{"compound": "bixbyite In2O3", "space_group": "Ia-3", "system": "Mg_i defect", "method": "HSE06 + a hydrogenic model with r2SCAN's band mass", "remark": "a lower state may be missing; the host's gap may be too narrow; this method missed its lab check", "(2+/1+) level relative to the valence band maximum [eV]": 2.51, "(2+/1+) level's depth below the conduction band minimum [eV]": 0.10, "(1+/0) level relative to the valence band maximum [eV]": 2.58, "(1+/0) level's depth below the conduction band minimum [eV]": 0.03}
{"compound": "clean Mo(110) surface", "system": "surface Mo atom (bonded to 10 Mo, and to 2 C and Co of the adsorbate; 0.1 Å below the adsorbate-free surface's top heavy atom) beside intact adsorbed CoCp(CO)2, coverage 0.89 × 10¹⁴ cm⁻²", "method": "r2SCAN+rVV10", "shortest Mo–Mo bond length [angstrom]": 2.63, "length of the longest molybdenum–molybdenum bond [angstrom]": 3.18, "surface–adsorbate Mo–C bond length [angstrom]": 2.09, "surface–adsorbate Mo–Co bond length [angstrom]": 2.59}
{"compound": "amorphous Si3N4 film surface with NH2 and NH site densities of 4.3 and 4.3 nm⁻², respectively", "system": "tricarbonyl(trimethylenemethane)ruthenium adsorbed on a full inhibitor layer of dichlorodimethylsilane (bound by SiMe2Cl2 + H* → SiC2H6Cl* + HCl; 2.6 per nm²), 1.16 nm² supercell, gas pressure 10 Pa", "method": "transition-state theory on ωB97M-V//r2SCAN+rVV10", "remark": "not checked against measurements; one patch of a glass that a learned potential made; the slab has a lower form; with estimated vibrations", "log10 of the equilibrium fractional coverage by the intact molecule at 250 °C, ignoring reactions": -8.6}
{"compound": "+2 charge state of a peroxide created by self-trapping of holes in a-In-Zn-O (In-to-Zn ratio of 1 to 5)", "system": "on atoms within a few Å of an O site at the top of the valence band, originally bonded to Zn at 1.90 Å, Zn at 1.98 Å, Zn at 1.98 Å, Zn at 2.18 Å, Zn at 2.29 Å, Fermi level at the conduction band minimum, against the perfect film", "method": "HSE06 (relaxed in HSE06)", "remark": "a learned potential made the glass; not checked against measurements, and a related check on crystals missed; one site in one model", "defect formation energy, q = +2 [eV]": 2.73}
{"compound": "the gas-phase ligand exchange MoF5 + AlH3 → MoHF4 + AlH2F", "method": "ωB97X-D3(BJ)", "d(Mo–H) of the new bond in the first product [angstrom]": 1.65, "Mayer bond order of the new Mo-H bond in the first product": 0.97, "charge on Mo in the first product from Hirshfeld population analysis [e]": 0.96, "Al–F internuclear separation for the new bond in the second-listed product [angstrom]": 1.66, "Al-F Mayer BO (bond formed, product 2)": 1.08, "Hirshfeld charge on Al in the second product [e]": 0.61}
{"compound": "gas-phase dissociative ionization e⁻ + HfCp2Br2 → HfCp2Br + Br⁺ + 2 e⁻", "method": "ωB97M-V//ωB97X-D3(BJ)", "remark": "not checked against measurements", "Eth (thermochemical, 0 K) [eV]": 15.61}
{"compound": "anatase-phase TiO2 with 2 Al substituted for Ti and 1 O atom removed in a cell of 8 formula units", "system": "lowest arrangement found, (101) film at 0% biaxial strain, space group P-1, the ideal anatase cell's axes", "method": "r2SCAN+rVV10", "remark": "this method missed its lab check; the anatase cell is partly reconstructed; for one orientation of the dopants; r2SCAN+rVV10 missed a lab check of how strain shifts anatase's soft mode", "soft phonon frequency for polarization along a [cm-1]": 368, "soft-mode frequency (E ∥ b) [cm-1]": 87, "soft-mode frequency along the c axis [cm-1]": 87, "fraction of the a-axis ionic permittivity due to the soft mode": 0.15, "relative weight of the soft mode in the phonon part of the permittivity (E ∥ b)": 0.15, "relative contribution of the soft mode to the lattice dielectric constant along c": 0.13}
{"compound": "orthorhombic La2Zn5Sn", "space_group": "Cmcm", "system": "r2SCAN-optimized geometry with lattice parameters a < c < b", "method": "PBEsol + Boltzmann transport with a constant relaxation time", "remark": "the same calculation in r2SCAN missed its lab check on Hall coefficients for a constant mean free path; the mean Hall coefficient's sign depends on the scattering that is assumed; so anisotropic that a polycrystal's value can lie far from the mean", "ordinary low-field Hall coefficient RH for B ∥ a at 295 K (negative for electrons) [×10⁻¹⁰ m³/C]": -3.18, "low-field Hall coefficient R0 for H ∥ b at T = 295 K [×10⁻¹⁰ m³/C]": -0.245, "ordinary Hall coefficient R0 in the low-field limit (T = 295 K, H ∥ c, negative for electrons) [×10⁻¹⁰ m³/C]": 6.59, "orientation-averaged normal Hall coefficient at 295 K (low field, negative for n-type conduction) [×10⁻¹⁰ m³/C]": 1.05}
{"compound": "amorphous HfO2 with 6.7 F per nm²", "system": "ligand transfer F* + HCOOH → HCOO* + HF, which hands HCOO to a top Hf atom (originally bonded to 5 F and 1 O), 1.19 nm² cell", "method": "r2SCAN+rVV10", "remark": "not checked against measurements; one patch of a glass that a learned potential made; the surface is metastable, as it has a lower form", "binding energy of the reactant on the surface before reaction (negative if bound) [eV]": -1.50, "reaction energy ΔE = E(separated products) − E(separated reactants) [eV]": -0.08, "energy change from the separated reactants to the products as adsorbed, desorption not included [eV]": -0.81, "E_des(product) [eV]": 0.73, "ΔE_rxn (separated reactants → separated products, lowest-energy surface configuration found) [eV]": -0.20}
{"compound": "an isolated pair of neutral Xe and Hg atoms", "system": "lowest electronic state found, relative to the separate atoms", "method": "scalar-relativistic MP2", "remark": "not checked against measurements", "interaction energy at a separation of 0.45 Å [eV]": 6409.0, "interaction energy at a separation of 0.5 Å [eV]": 4659.5, "interaction energy at a separation of 0.6 Å [eV]": 2623.5, "interaction energy at a separation of 0.7 Å [eV]": 1528.2, "interaction energy at a separation of 0.8 Å [eV]": 933.1, "interaction energy at a separation of 0.9 Å [eV]": 590.1}
{"compound": "MoSi2", "space_group": "I4/mmm", "system": "free-standing 1.17 nm thick (001) film, 9 atomic layers, both faces Si-terminated and cut 1.29 Å above the next Mo layer, with 9.7 H atoms/nm² adsorbed in an ordered layer on the top face, 300 K, current along [010]", "method": "PBEsol on rescaled r2SCAN geometries", "remark": "not checked against measurements", "ballistic conductance per width G/W at -0.2 eV relative to the Fermi level [G₀/nm]": 5.44, "ballistic conductance per width G/W at -0.1 eV relative to the Fermi level [G₀/nm]": 5.43, "ballistic conductance per width G/W at +0.1 eV relative to the Fermi level [G₀/nm]": 5.76, "ballistic conductance per width G/W at +0.2 eV relative to the Fermi level [G₀/nm]": 5.57}
{"compound": "free-standing (111) slab of polar orthorhombic (Pca21) Hf0.5Zr0.5O2 with 5 cation layers", "system": "2 H2O adsorbed for every 45 Å² of each face, alternately stacked Hf and Zr planes, polar direction parallel to c", "method": "r2SCAN+rVV10", "remark": "not checked against measurements; includes the effect of the field from its faces' net charge", "surface excess stress per side of the slab, parallel to the 7.14 Å cell axis (negative if compressive) [N/m]": -0.63, "excess stress per surface transverse to the 7.14 Å cell edge (positive values tensile) [N/m]": 0.20, "magnitude of the excess stress σxy per face (x along the 7.14 Å cell edge) [N/m]": 0.38}
{"compound": "N dangling bond (backed by three Ga) with added H near the interface of Al2O3 on GaN(0001)", "system": "distance from interface 2 1.3 Å, within GaN, (000-1) N-face in contact with Al2O3", "method": "r²SCAN", "remark": "one site in one model; a lower structure may be missing; not checked against measurements", "binding energy (positive if bound) relative to interstitial H 5.1 Å into the GaN (Fermi level at the VBM of GaN) [eV]": 2.24, "binding energy (positive if bound) relative to interstitial H 5.1 Å into the GaN (Fermi level at mid-gap of GaN) [eV]": 3.06, "binding energy (positive if bound) relative to interstitial H 5.1 Å into the GaN (Fermi level at the CBM of GaN) [eV]": 2.84}
{"compound": "aqueous GeCl2(OH)-OGeH3 + F⁻ reaction (Ge–O cleavage, GeO2 cluster model)", "system": "3 added explicit waters, c(etchant) = 1 mol/L, along the associative path", "method": "ωB97M-V/C-PCM//B3LYP-D4", "remark": "this method missed its lab check", "Gibbs free energy of activation ΔG‡ at 25 °C for the greatest climb from the reactants or any previously reached minimum [kJ mol⁻¹]": 41.1, "log10 of the reaction rate per bond in 1/s from the Eyring equation at 25 °C with 1 M etchant": 5.6}
{"compound": "gaseous BMe(OEt)⁻", "system": "singlet, anion of: ethoxo(methyl)boron", "method": "ωB97X-D3(BJ)", "B partial atomic charge (Hirshfeld) [e]": -0.37, "q_Hirshfeld(CH₃) [e]": -0.29, "net Hirshfeld charge on the ethoxide ligand [e]": -0.34}
{"compound": "α-cristobalite SiO2(101) with 4.9 single silanols per nm²", "system": "reaction O-SiMe3* + Hf(NEtMe)4 → O-Hf(NEtMe)3* + SiMe3(NEtMe) (inhibitor's displacement; following O-H* + SiMe3(NMe2) → O-SiMe3* + HNMe2; the grafted Si is bonded to one O of the surface), 1.63 nm² cell", "method": "r2SCAN+rVV10", "remark": "not checked against measurements; other bonds change too", "net reaction energy including product desorption, from separated reactants to separated products [eV]": -1.89, "E_rxn with the gaseous product still adsorbed, relative to the separated reactants [eV]": -0.86}
{"compound": "Si(NH2)2F-NHSiH3 + N(CH3)4⁺/OH⁻ reaction in water (Si–N cleavage, silicon nitride cluster model)", "system": "associative route in 1 M pre-associated etchant with 3 extra explicit solvent waters", "method": "ωB97M-V/C-PCM//B3LYP-D4", "remark": "this method missed its lab check; probably overstates the barrier, as another protonated group would leave first; ωB97M-V's Si-N barriers are far below those from measured etch rates", "Δ‡G at 25 °C (greatest increase from the reactants or any preceding local minimum, counting those off the path) [kJ mol⁻¹]": 54.4, "log₁₀(k_TST/s⁻¹) per bond (25 °C, [preassociated etchant] = 1 M)": 3.3}
{"compound": "F⁻ formation from gaseous SiOFBr by electron-induced ion-pair dissociation, leaving SiOBr⁺", "method": "PBE0-D3(BJ)//ωB97X-D3(BJ)", "remark": "not checked against measurements", "Eth (thermochemical, 0 K) [eV]": 11.80}
{"compound": "gas-phase dissociative electron attachment e⁻ + PdCpF → PdF + Cp⁻", "method": "r2SCAN-D4//ωB97X-D3(BJ)", "remark": "not checked against measurements; a ground state's spin is unsure", "Eth (thermochemical, 0 K) [eV]": 0.93}
{"compound": "amorphous TiO2 with 4.1 OH per nm²", "system": "reaction O-H* + Hf(NMe2)4 → O-Hf(NMe2)3* + HNMe2 (Hf(NMe2)4 = tetrakis(dimethylamido)hafnium) at a full inhibitor layer of aniline (bound by aniline + OH* → C6H6N* + H2O; 2.7 per nm²), 1.46 nm² cell", "method": "HSE06-D3(BJ)//r2SCAN+rVV10", "remark": "not checked against measurements; a surface atom is drawn up, over an unknown barrier; one patch of a glass that a learned potential made", "reaction energy to the adsorbed products, relative to the separated reactants [eV]": -2.20, "net reaction energy with reactants and products at infinite separation [eV]": -0.66}
{"compound": "amorphous HfO2 film on amorphous Al2O3", "system": "O atom (bonded to 3 Al at 1.78 to 1.91 Å; 5.5 Å into the amorphous Al2O3 from the interface) in a stack", "method": "PBEsol ΔSCF on HSE06 geometries", "remark": "atoms' shifts narrowly missed their lab check; one small model of the interface; the band offset between the layers probably has the wrong sign", "EB − ⟨EB⟩ for O 1s (average taken inside the amorphous HfO2) [eV]": 0.85, "initial-state O 1s core-level shift with respect to the average line position inside the a-HfO2 [eV]": -0.13, "electronic relaxation contribution to the O 1s BE shift from the average over interior oxygen atoms of the amorphous HfO2 [eV]": 0.98}
{"compound": "wurtzite Al0.67Sc0.33N doped with 8.33% B on the cation sites", "system": "film orientation (0001), biaxial strain 0%, one Al28Sc16B4N48 SQS, switching path: uniform, via layered hexagonal", "method": "PBEsol", "remark": "the same calculation in r2SCAN+rVV10 missed its lab check; real films switch at far lower fields", "intrinsic coercive field from the maximum slope of the switching path, forward [MV/cm]": 19.0, "Ec,int from the path's maximum slope, backward direction [MV/cm]": 25.1}
{"compound": "Al–O bond cleavage by H3PO4 in the aluminum silicate cluster model Al(OH)2(H2O)-OSi(OH)3 in aqueous solution", "system": "pathway with the entering group first bound to the metal, at 1 M etchant with 3 more explicit waters", "method": "ωB97M-V/SMD//B3LYP-D4", "remark": "this method missed its lab check; the metal has fewer neighbors than in many solids, so may react far more easily than its film; the metal may hold too few waters; ωB97M-V's barriers on metals are below measured ones; forms with a further bridge, which can be much lower, were left out", "Gibbs free energy of activation ΔG‡ at 25 °C for the greatest climb from the reactants or any previously reached minimum [kJ mol⁻¹]": 41.7, "log10 of the reaction rate per bond in 1/s from the Eyring equation at 25 °C with 1 M etchant": 5.5}
{"compound": "Ru(0001)-(2×2) with 0.25 ML of O in hcp sites", "system": "surface Ru atom (bonded to O and 9 Ru, and to C of the adsorbate; 1.0 Å below the adsorbate-free surface's top heavy atom; one of 2 alike) beside reacted AlMe3 (split into C2H6Al (on O and Ru) and CH3 (on Ru)), coverage 0.99 × 10¹⁴ cm⁻²", "method": "r2SCAN on r2SCAN+rVV10 geometries", "remark": "other products may be lower", "ground-state q_Bader(Ru) [e]": 0.30, "Bader charge of Ru with the core hole (hole charge included) [e]": -0.02}